crystal; symmetry; case; functional; remark; result
WTiS2Te2; #187; neutral tungsten-site vacancy, 24-atom supercell, referenced to the pure elements; vdW-DF2; doubtful: it includes the strain energy of another functional's geometry; formation enthalpy 4.26 eV
GeBi4Te7; #164; neutral tellurium-site vacancy (site 4 of 4), 36-atom supercell, referenced to the pure elements; r²SCAN+rVV10; doubtful; formation enthalpy 1.82 eV
TaInSe2; P-6m2; (11-20) surface, 8.5 Å film; PBE; -; theoretical band gap 0.00 eV
ReAl6; #63; zinc dopant on an aluminum site (site 2 of 3), sublattice concentration 1/24; PBE; -; "cell length a 7.634 angstrom; b-axis length 6.628 angstrom; unit-cell parameter c 9.053 angstrom; mean dopant-site bond length (CN = 11) 2.811 angstrom; relative change in mean atomic volume -0.078 %"
TaWN2; #44; (100)-oriented surface, 5.8 Å thick film; PBE; -; "average distance from each atom to its closest neighbor 2.106 angstrom; vertical distance between the film's topmost and bottommost nuclei 4.210 angstrom; shortest interatomic contact 2.064 angstrom"
Cd3SSe2; #164; neutral sulfur-site vacancy, supercell of 24 atoms; PBE+D3(BJ); -; near-Fermi-level density of states (DOS, window half-width ≈ 0.4 eV) 0.143 states/eV per atom
FeCo2; #187; (11-20)-oriented surface, 3.7 Å thick film; r2SCAN; -; electron work function 4.25 eV
Mg4SSe2Te; #8; -; PBEsol; -; "theoretical widest DOS gap near the Fermi level E_F 1.894 eV; theoretical gap between the highest occupied and lowest unoccupied levels 1.894 eV"
L12 PdCu3; #221; -; PBEsol; -; near-Fermi-level density of states (DOS, window half-width ≈ 0.4 eV) 0.381 states/eV per atom
silicon; -; neutral silicon vacancy, supercell of 32 atoms; r2SCAN; -; "M_tot per cell 2 μB; maximum spin magnetic moment on a single atom 0.139 μB"
InGa3P4; R3m; neutral P vacancy (site 1 of 4), 32-atom cell; PBE; -; "mean radial shift ⟨Δr⟩ of the defect's first neighbours (negative if inward) -0.068 angstrom; largest displacement of a host atom 0.321 angstrom"
Ba2ZrNbO6; #225; iron dopant on a niobium site, sublattice concentration 1/4; PBE; doubtful; "cell length a 8.312 angstrom; mean dopant-site bond length (CN = 6) 2.069 angstrom; relative change in mean atomic volume -1.583 %"